Calculated properties

| compound | system | method | remark | ¹¹⁵In nuclear quadrupole coupling constant (C_Q) [MHz] |
|---|---|---|---|---|
| amorphous InGaZnO4 (cooled at 3 K/ps) | In atom (bonded to 5 O at 2.09 to 2.19 Å), defect-free, quenched sample 8 | r2SCAN with semicore states | such values missed their lab check, which had only other elements; a learned potential made the glass; the sign means little, as η is near 1 | 174 |